DFT results

| Compound | Case | Theory | Remark | Standard Gibbs energy difference (products − reactants) at 25 °C [kJ/mol] |
|---|---|---|---|---|
| aqueous conversion of [AsO2(C2H3O2)(OH)]⁻ (distorted tetrahedral, singlet, ligand bound by 1 carboxyl O) to [AsO(C2H3O2)(OH)3]⁻ (trigonal bipyramidal, singlet, ligand bound by 1 carboxyl O) | balanced by liquid water; ligand, in any protonation state: acetate | PBE0-D3(BJ)/SMD//B3LYP-D4 with no outer waters | not checked against measurements | 5.7 |
| aqueous conversion of [Co(C6H4O2)(OH)(H2O)]⁻ (distorted tetrahedral, quartet, ligand bound by 2 phenolic O) to [Co(C6H4O2)(OH)(H2O)2]⁻ (trigonal bipyramidal, quartet, ligand bound by 2 phenolic O) | balanced by liquid water; ligand, in any protonation state: catecholate | r²SCAN-D4/SMD//B3LYP-D4 with no outer waters | not checked against measurements | 20.9 |
| the aqueous conversion of [MoO3(C2H5O2)]⁻ (tetrahedral, singlet, ligand bound by 1 alcohol O, protonated at alcohol O) to [MoO2(C2H4O2)(OH)]⁻ (trigonal bipyramidal, singlet, ligand bound by 2 alcohol O) | balanced by liquid water; ligand, in any protonation state: ethylene glycol | ωB97M-V/SMD//B3LYP-D4 with no outer waters | not checked against measurements | 7.5 |
| the aqueous conversion of [Mn(C2H4NO2)(H2O)4]⁺ (octahedral, sextet, ligand bound by 1 amine N and 1 carboxyl O) to [Mn(C2H4NO2)(H2O)5]⁺ (capped trigonal prismatic, sextet, ligand bound by 1 amine N and 1 carboxyl O) | balanced by liquid water; ligand, in any protonation state: glycinate | r²SCAN-D4/SMD//B3LYP-D4 with no outer waters | not checked against measurements | 16.9 |
| the aqueous conversion of [In(C3H11N2)(OH)(H2O)4]³⁺ (octahedral, singlet, ligand bound by 1 amine N, protonated at amine N) to [In(C3H10N2)(H2O)4]³⁺ (octahedral, singlet, ligand bound by 2 amine N) | balanced by liquid water; ligand, in any protonation state: 1,3-diaminopropane | PBE0-D3(BJ)/SMD//B3LYP-D4 with no outer waters | not checked against measurements | -11.5 |
| the aqueous conversion of [Cu(C3H5NO2S)(H2O)3] (square pyramidal, doublet, ligand bound by 1 amine N and 1 thiol S) to [Cu(C3H5NO2S)(H2O)2] (square planar, doublet, ligand bound by 1 amine N and 1 thiol S) | balanced by liquid water; ligand, in any protonation state: L-cysteinate | r²SCAN-D4/SMD//B3LYP-D4 with no outer waters | not checked against measurements | 8.2 |
| aqueous conversion of [Fe(NH3)3(H2O)3]²⁺ (octahedral, quintet) to [Fe(NH3)3(H2O)2]²⁺ (trigonal bipyramidal, quintet) | balanced by liquid water | LC-ωPBE-D3(BJ)/SMD//B3LYP-D4 with no outer waters | not checked against measurements | 2.8 |
| the aqueous conversion of [NbO(NH2OH)(OH)3(H2O)] (distorted octahedral, singlet, ligand bound by 1 O on N, protonated at amine N) to [NbO(NH2O)(OH)2] (trigonal bipyramidal, singlet, ligand bound by 1 O on N and 1 amine N) | balanced by liquid water; ligand, in any protonation state: hydroxylamine | r²SCAN-D4/SMD//B3LYP-D4 with no outer waters | not checked against measurements | -2.4 |
| aqueous conversion of [TiO(C2H4O2)(H2O)4]²⁺ (distorted octahedral, singlet, ligand bound by 1 carboxyl O, protonated at carboxyl O) to [Ti(C2H4O2)(OH)2(H2O)3]²⁺ (octahedral, singlet, ligand bound by 1 carboxyl O, protonated at carboxyl O) | balanced by liquid water; ligand, in any protonation state: acetate | PBE0-D3(BJ)/SMD//B3LYP-D4 with no outer waters | not checked against measurements | 5.4 |
| the aqueous conversion of [Zn(C4H5NO4)(H2O)3] (octahedral, singlet, ligand bound by 1 amine N and 2 carboxyl O) to [Zn(C4H5NO4)(H2O)2] (trigonal bipyramidal, singlet, ligand bound by 1 amine N and 2 carboxyl O) | balanced by liquid water; ligand, in any protonation state: iminodiacetate | ωB97M-V/SMD//B3LYP-D4 with no outer waters | not checked against measurements | -0.8 |
| aqueous conversion of [Ta(C3H7NO2)(OH)5] (octahedral, singlet, ligand bound by 1 carboxyl O, protonated at amine N) to [TaO(C3H7NO2)(OH)3(H2O)] (octahedral, singlet, ligand bound by 1 carboxyl O, protonated at amine N) | balanced by liquid water; ligand, in any protonation state: β-alaninate | r²SCAN-D4/SMD//B3LYP-D4 with no outer waters | not checked against measurements | 5.2 |
| aqueous conversion of [Cu(C2H3O3)(H2O)4]⁺ (octahedral, doublet, ligand bound by 1 alcohol OH and 1 carboxyl O, protonated at coordinated alcohol O) to [Cu(C2H3O3)(H2O)3]⁺ (square pyramidal, doublet, ligand bound by 1 alcohol OH and 1 carboxyl O, protonated at coordinated alcohol O) | balanced by liquid water; ligand, in any protonation state: glycolate | ωB97M-V/SMD//B3LYP-D4 with no outer waters | not checked against measurements | 0.1 |
| aqueous conversion of [AsO2(HO2)2(OH)]²⁻ (trigonal bipyramidal, singlet, ligand bound by 2 O, protonated at O ×2) to [AsO2(HO2)(O2)]²⁻ (tetrahedral, singlet, ligand bound by 2 O, protonated at O) | balanced by liquid water; ligand, in any protonation state: peroxide | r²SCAN-D4/SMD//B3LYP-D4 with no outer waters | not checked against measurements | 4.4 |
| aqueous conversion of [Sb(C4H4O6)(OH)(H2O)] (seesaw, singlet, ligand bound by 1 alcohol O and 1 carboxyl O, protonated at alcohol O and carboxyl O) to [Sb(C4H3O6)(H2O)] (seesaw, singlet, ligand bound by 2 alcohol O and 1 carboxyl O, protonated at carboxyl O) | balanced by liquid water; ligand, in any protonation state: L-tartrate | ωB97M-V/SMD//B3LYP-D4 with no outer waters | not checked against measurements | 7.8 |
| aqueous conversion of [Ce(C2H6O7P2)(H2O)7]²⁺ (tricapped trigonal prismatic, singlet, ligand bound by 2 phosphoryl O, protonated at alcohol O and phosphoryl O ×2) to [Ce(C2H7O7P2)(OH)(H2O)6]²⁺ (tricapped trigonal prismatic, singlet, ligand bound by 2 phosphoryl O, protonated at alcohol O and phosphoryl O ×3) | balanced by liquid water; ligand, in any protonation state: 1-hydroxyethane-1,1-diphosphonate | ωB97M-V/SMD//B3LYP-D4 with no outer waters | not checked against measurements | 13.5 |
| aqueous conversion of [Al(C6H5O2)(H2O)4]²⁺ (octahedral, singlet, ligand bound by 1 phenolic O and 1 phenolic OH, protonated at coordinated phenolic O) to [Al(C6H5O2)(H2O)5]²⁺ (octahedral, singlet, ligand bound by 1 phenolic O, protonated at phenolic O) | balanced by liquid water; ligand, in any protonation state: catecholate | ωB97M-V/SMD//B3LYP-D4 with 12 explicit outer waters and a learned potential's vibrations | not checked against measurements; unsure by about 10 kJ/mol | 28.0 |